ordered Ga₀.₅Al₀.₅Sb in P4̄m2, No. 115, Al-site Co (CoAl), an ordered alloy | r2SCAN+rVV10 | number of unpaired electrons per defect of charge 0: 2 | number of unpaired electrons per defect of charge -1: 3 | μ_Co in the PAW sphere at defect charge state q = 0: 1.96 μ_B | μ_Co in the PAW sphere at defect charge state q = -1: 2.11 μ_B